Computed values

We ran DFT-r2SCAN on a Ga atom (neighbours O at 1.82, 1.88 and 1.88 Å; nearest metal Zn at 2.84 Å; 1.64 Å from the defect) with the most spin in its sphere at an O vacancy (charge +1; the missing O was bonded to 1 Ga and 3 Zn; nearest metals Ga at 1.6 Å, Zn at 2.0 Å, Zn at 2.7 Å, Zn at 2.8 Å and Ga at 3.6 Å) in amorphous form of InGaZnO4 (remark: not checked against measurements; a learned potential made the glass; this method's Ga and In couplings were 30 to 70% too small in two measured radicals; the isotropic part lacks core polarization; this form is never the stable one in HSE06) and found that its Fermi contact term of the ⁶⁹Ga nucleus is 1940 MHz, its principal ⁶⁹Ga hyperfine coupling constant of smallest magnitude is 1859 MHz, its ⁶⁹Ga hyperfine tensor eigenvalue of second-largest magnitude is 1861 MHz and its largest-magnitude ⁶⁹Ga A-tensor principal component is 2100 MHz.
We ran DFT-r2SCAN on a Ga atom (neighbours O at 1.84, 1.85 and 1.89 Å; nearest metal Zn at 3.12 Å; 1.8 Å from the defect) with the most spin in its sphere at an O vacancy (charge +1; the missing O was bonded to 2 In, 1 Ga and 1 Zn; nearest metals Ga at 1.8 Å, Zn at 1.9 Å, In at 2.7 Å, In at 2.8 Å and Zn at 3.3 Å) in amorphous In-Ga-Zn-O (In:Ga:Zn = 2:1:2) (remark: not checked against measurements; a learned potential made the glass; this method's Ga and In couplings were 30 to 70% too small in two measured radicals; the isotropic part lacks core polarization; this form is never the stable one in HSE06) and found that its Fermi contact term of the ⁶⁹Ga nucleus is 921 MHz, its principal ⁶⁹Ga hyperfine coupling constant of smallest magnitude is 874 MHz, its ⁶⁹Ga hyperfine tensor eigenvalue of second-largest magnitude is 874 MHz and its largest-magnitude ⁶⁹Ga A-tensor principal component is 1013 MHz.
We ran LAK on r2SCAN geometries on a Ga atom (neighbours O at 1.89, 1.90, 1.93, 1.96 and 1.99 Å; nearest metal Ga at 2.94 Å; 4.72 Å from the defect) at an O vacancy (charge +1; the missing O was bonded to 3 Ga; nearest metals Ga at 1.7 Å, Ga at 1.9 Å, Ga at 2.5 Å, Ga at 3.0 Å and Ga at 3.5 Å) in amorphous form of Ga2O3 (remark: not checked against measurements; a learned potential made the glass; the isotropic part lacks core polarization; this form is never the stable one in HSE06) and found that its Fermi contact term of the ⁶⁹Ga nucleus is 57.1 MHz, its principal ⁶⁹Ga hyperfine coupling constant of smallest magnitude is 53.5 MHz, its ⁶⁹Ga hyperfine tensor eigenvalue of second-largest magnitude is 54.0 MHz and its largest-magnitude ⁶⁹Ga A-tensor principal component is 63.9 MHz.
When a Ga atom (neighbours O at 1.82, 1.90, 1.91 and 1.92 Å; nearest metal Ga at 3.04 Å; 1.59 Å from the defect) at an O vacancy (charge +1; the missing O was bonded to 3 Ga; nearest metals Ga at 1.6 Å, Ga at 2.0 Å, Ga at 2.1 Å, Zn at 3.1 Å and Ga at 3.1 Å) in a-Ga-Zn-O (cation ratio Ga:Zn = 5:1) is calculated with HSE06 on r2SCAN geometries (remark: not checked against measurements; a learned potential made the glass; this method's Ga and In couplings were 30 to 70% too small in two measured radicals; the isotropic part lacks core polarization; this form is never the stable one in HSE06), the Fermi contact term of the ⁶⁹Ga nucleus is 121 MHz, the principal ⁶⁹Ga hyperfine coupling constant of smallest magnitude is 110 MHz, the ⁶⁹Ga hyperfine tensor eigenvalue of second-largest magnitude is 112 MHz and the largest-magnitude ⁶⁹Ga A-tensor principal component is 142 MHz.
We ran LAK on r2SCAN geometries on a Ga atom (neighbours O at 1.83, 1.88, 1.89 and 2.00 Å; nearest metal Ga at 2.93 Å; 2.23 Å from the defect) at an O vacancy (charge +1; the missing O was bonded to 1 In and 2 Ga; nearest metals Ga at 1.7 Å, Ga at 2.2 Å, In at 2.5 Å, Ga at 3.1 Å and Ga at 3.4 Å) in amorphous In-Ga-Zn oxide (In:Ga:Zn = 1:4:1) (remark: not checked against measurements; a learned potential made the glass; the isotropic part lacks core polarization; this form is never the stable one in HSE06) and found that its Fermi contact term of the ⁶⁹Ga nucleus is 73.0 MHz, its principal ⁶⁹Ga hyperfine coupling constant of smallest magnitude is 64.0 MHz, its ⁶⁹Ga hyperfine tensor eigenvalue of second-largest magnitude is 65.0 MHz and its largest-magnitude ⁶⁹Ga A-tensor principal component is 91.0 MHz.
When a Ga atom (neighbours O at 1.86, 1.87 and 1.88 Å; nearest metal Zn at 2.79 Å; 1.86 Å from the defect) with the most spin in its sphere at an O vacancy (charge +1; the missing O was bonded to 1 In, 1 Ga and 1 Zn; nearest metals Zn at 1.7 Å, Ga at 1.9 Å, In at 2.7 Å, Zn at 3.3 Å and Zn at 3.3 Å) in amorphous In-Ga-Zn oxide (In:Ga:Zn = 5:1:6) is calculated with DFT-r2SCAN (remark: not checked against measurements; a learned potential made the glass; it may ionize in a larger cell; this method's Ga and In couplings were 30 to 70% too small in two measured radicals; the isotropic part lacks core polarization; this form is never the stable one in HSE06), the Fermi contact term of the ⁶⁹Ga nucleus is 1457 MHz, the principal ⁶⁹Ga hyperfine coupling constant of smallest magnitude is 1400 MHz, the ⁶⁹Ga hyperfine tensor eigenvalue of second-largest magnitude is 1402 MHz and the largest-magnitude ⁶⁹Ga A-tensor principal component is 1569 MHz.
We ran HSE06 on r2SCAN geometries on a Ga atom (neighbours O at 1.84, 1.85, 1.87 and 1.88 Å; nearest metal In at 3.00 Å; 2.71 Å from the defect) at interstitial H (charge 0; as H on metal; nearest metals In at 2.2 Å, Ga at 2.7 Å, Ga at 2.9 Å, Zn at 3.0 Å and Zn at 3.0 Å) in amorphous In-Ga-Zn-O (In:Ga:Zn = 1:3:2) (remark: a learned potential made the glass; this method's Ga and In couplings were 30 to 70% too small in two measured radicals; the isotropic part lacks core polarization; this form is never the stable one in HSE06) and found that its Fermi contact term of the ⁶⁹Ga nucleus is -19.8 MHz, its principal ⁶⁹Ga hyperfine coupling constant of smallest magnitude is -19.3 MHz, its ⁶⁹Ga hyperfine tensor eigenvalue of second-largest magnitude is -19.9 MHz and its largest-magnitude ⁶⁹Ga A-tensor principal component is -20.3 MHz.
When a Ga atom (neighbours O at 1.83, 1.85 and 1.92 Å; nearest metal Zn at 2.64 Å; 2.44 Å from the defect) with the most spin in its sphere at an O vacancy holding one H (charge 0; as H on metal; the missing O was bonded to 2 Ga and 2 Zn; nearest metals Zn at 1.9 Å, Zn at 2.0 Å, Ga at 2.4 Å, Ga at 2.4 Å and Zn at 3.1 Å) in a-Ga-Zn-O (cation ratio Ga:Zn = 1:1) is calculated with DFT-r2SCAN (remark: not checked against measurements; a learned potential made the glass; this method's Ga and In couplings were 30 to 70% too small in two measured radicals; the isotropic part lacks core polarization; this form is never the stable one in HSE06), the Fermi contact term of the ⁶⁹Ga nucleus is 1877 MHz, the principal ⁶⁹Ga hyperfine coupling constant of smallest magnitude is 1813 MHz, the ⁶⁹Ga hyperfine tensor eigenvalue of second-largest magnitude is 1817 MHz and the largest-magnitude ⁶⁹Ga A-tensor principal component is 2003 MHz.
When a Ga atom (neighbours O at 1.83, 1.85 and 1.88 Å; H at 1.60 Å; nearest metal Ga at 3.10 Å; 1.6 Å from the defect) at an O vacancy holding one H (charge 0; as H on metal; the missing O was bonded to 2 In and 2 Ga; nearest metals Ga at 1.9 Å, Ga at 2.1 Å, In at 2.2 Å, In at 2.6 Å and Ga at 3.4 Å) in amorphous In-Ga oxide (In:Ga = 2:1) is calculated with LAK on r2SCAN geometries (remark: not checked against measurements; a learned potential made the glass; it may ionize in a larger cell; the isotropic part lacks core polarization; this form is never the stable one in HSE06), the Fermi contact term of the ⁶⁹Ga nucleus is 368 MHz, the principal ⁶⁹Ga hyperfine coupling constant of smallest magnitude is 352 MHz, the ⁶⁹Ga hyperfine tensor eigenvalue of second-largest magnitude is 352 MHz and the largest-magnitude ⁶⁹Ga A-tensor principal component is 400 MHz.
When a Ga atom (neighbours O at 1.86, 1.89 and 1.94 Å; nearest metal In at 2.99 Å; 2.01 Å from the defect) with the most spin in its sphere at an O vacancy holding one H (charge 0; as H on metal; the missing O was bonded to 1 In and 2 Ga; nearest metals Ga at 1.8 Å, Ga at 2.0 Å, In at 2.1 Å, Ga at 3.6 Å and Ga at 3.6 Å) in a-In-Ga-O (cation ratio In:Ga = 1:5) is calculated with HSE06 on r2SCAN geometries (remark: not checked against measurements; a learned potential made the glass; it may ionize in a larger cell; this method's Ga and In couplings were 30 to 70% too small in two measured radicals; the isotropic part lacks core polarization; this form is never the stable one in HSE06), the Fermi contact term of the ⁶⁹Ga nucleus is 4004 MHz, the principal ⁶⁹Ga hyperfine coupling constant of smallest magnitude is 3927 MHz, the ⁶⁹Ga hyperfine tensor eigenvalue of second-largest magnitude is 3931 MHz and the largest-magnitude ⁶⁹Ga A-tensor principal component is 4154 MHz.
When a Ga atom (neighbours O at 1.84, 1.85 and 1.87 Å; nearest metal Zn at 2.91 Å; 1.74 Å from the defect) with the most spin in its sphere at an O vacancy (charge +1; the missing O was bonded to 1 Ga and 3 Zn; nearest metals Ga at 1.7 Å, Zn at 1.9 Å, Zn at 2.5 Å, Zn at 2.7 Å and Ga at 3.2 Å) in a-Ga-Zn-O (cation ratio Ga:Zn = 1:5) is calculated with HSE06 on r2SCAN geometries (remark: not checked against measurements; a learned potential made the glass; this method's Ga and In couplings were 30 to 70% too small in two measured radicals; the isotropic part lacks core polarization; this form is never the stable one in HSE06), the Fermi contact term of the ⁶⁹Ga nucleus is 2111 MHz, the principal ⁶⁹Ga hyperfine coupling constant of smallest magnitude is 2037 MHz, the ⁶⁹Ga hyperfine tensor eigenvalue of second-largest magnitude is 2038 MHz and the largest-magnitude ⁶⁹Ga A-tensor principal component is 2258 MHz.
We ran DFT-r2SCAN on a Ga atom (neighbours O at 1.78, 1.86 and 1.87 Å; nearest metal Ga at 2.88 Å; 1.71 Å from the defect) with the most spin in its sphere at an O vacancy (charge +1; the missing O was bonded to 2 Ga and 1 Zn; nearest metals Ga at 1.7 Å, Ga at 1.7 Å, Zn at 2.2 Å, Zn at 2.7 Å and Zn at 3.6 Å) in amorphous Ga-Zn oxide (Ga:Zn = 1:2) (remark: not checked against measurements; a learned potential made the glass; this method's Ga and In couplings were 30 to 70% too small in two measured radicals; the isotropic part lacks core polarization; this form is never the stable one in HSE06) and found that its Fermi contact term of the ⁶⁹Ga nucleus is 816 MHz, its principal ⁶⁹Ga hyperfine coupling constant of smallest magnitude is 758 MHz, its ⁶⁹Ga hyperfine tensor eigenvalue of second-largest magnitude is 763 MHz and its largest-magnitude ⁶⁹Ga A-tensor principal component is 926 MHz.
When a Ga atom (neighbours O at 1.82, 1.88 and 1.90 Å; nearest metal Zn at 2.90 Å; 1.72 Å from the defect) with the most spin in its sphere at an O vacancy (charge +1; the missing O was bonded to 2 Ga and 1 Zn; nearest metals Ga at 1.7 Å, Ga at 1.7 Å, Zn at 2.0 Å, Zn at 3.1 Å and Zn at 3.5 Å) in amorphous In-Ga-Zn-O (In:Ga:Zn = 1:3:6) is calculated with HSE06 on r2SCAN geometries (remark: not checked against measurements; a learned potential made the glass; this method's Ga and In couplings were 30 to 70% too small in two measured radicals; the isotropic part lacks core polarization; this form is never the stable one in HSE06), the Fermi contact term of the ⁶⁹Ga nucleus is 2698 MHz, the principal ⁶⁹Ga hyperfine coupling constant of smallest magnitude is 2617 MHz, the ⁶⁹Ga hyperfine tensor eigenvalue of second-largest magnitude is 2619 MHz and the largest-magnitude ⁶⁹Ga A-tensor principal component is 2858 MHz.
When a Ga atom (neighbours O at 1.83, 1.88, 2.03 and 2.03 Å; H at 1.72 Å; nearest metal Ga at 2.84 Å; 1.72 Å from the defect) at an O vacancy holding one H (charge 0; as H on metal; the missing O was bonded to 3 Ga; nearest metals Ga at 1.7 Å, Ga at 1.9 Å, Ga at 2.2 Å, Zn at 3.1 Å and Ga at 3.1 Å) in a-Ga-Zn-O (cation ratio Ga:Zn = 2:1) is calculated with HSE06 on r2SCAN geometries (remark: not checked against measurements; a learned potential made the glass; this method's Ga and In couplings were 30 to 70% too small in two measured radicals; the isotropic part lacks core polarization; this form is never the stable one in HSE06), the Fermi contact term of the ⁶⁹Ga nucleus is 431 MHz, the principal ⁶⁹Ga hyperfine coupling constant of smallest magnitude is 405 MHz, the ⁶⁹Ga hyperfine tensor eigenvalue of second-largest magnitude is 405 MHz and the largest-magnitude ⁶⁹Ga A-tensor principal component is 482 MHz.
When a Ga atom (neighbours O at 1.87, 1.90, 1.92, 2.01 and 2.02 Å; nearest metal Ga at 2.88 Å; 5.08 Å from the defect) at an O vacancy (charge +1; the missing O was bonded to 1 In, 2 Ga and 1 Zn; nearest metals Ga at 1.8 Å, In at 2.4 Å, Ga at 2.4 Å, Zn at 2.4 Å and Ga at 3.5 Å) in amorphous In-Ga-Zn-O (In:Ga:Zn = 1:2:1) is calculated with HSE06 on r2SCAN geometries (remark: not checked against measurements; a learned potential made the glass; this method's Ga and In couplings were 30 to 70% too small in two measured radicals; the isotropic part lacks core polarization; this form is never the stable one in HSE06), the Fermi contact term of the ⁶⁹Ga nucleus is 44.6 MHz, the principal ⁶⁹Ga hyperfine coupling constant of smallest magnitude is 42.8 MHz, the ⁶⁹Ga hyperfine tensor eigenvalue of second-largest magnitude is 43.0 MHz and the largest-magnitude ⁶⁹Ga A-tensor principal component is 47.9 MHz.
When a Ga atom (neighbours O at 1.80, 1.90 and 1.98 Å; nearest metal In at 2.99 Å; 1.69 Å from the defect) with the most spin in its sphere at an O vacancy holding one H (charge 0; as H on metal; the missing O was bonded to 3 In and 1 Zn; nearest metals Ga at 1.7 Å, In at 1.8 Å, In at 2.3 Å, Zn at 2.9 Å and In at 3.6 Å) in amorphous In-Ga-Zn-O (In:Ga:Zn = 2:1:1) is calculated with DFT-r2SCAN (remark: not checked against measurements; a learned potential made the glass; this method's Ga and In couplings were 30 to 70% too small in two measured radicals; the isotropic part lacks core polarization; this form is never the stable one in HSE06), the Fermi contact term of the ⁶⁹Ga nucleus is 2330 MHz, the principal ⁶⁹Ga hyperfine coupling constant of smallest magnitude is 2262 MHz, the ⁶⁹Ga hyperfine tensor eigenvalue of second-largest magnitude is 2265 MHz and the largest-magnitude ⁶⁹Ga A-tensor principal component is 2462 MHz.